Ge5SSeTe3 in No. 8, +3% uniaxial strain along [010], other dimensions held by DFT (LDA) -> computed VBM–CBM gap 0.29 eV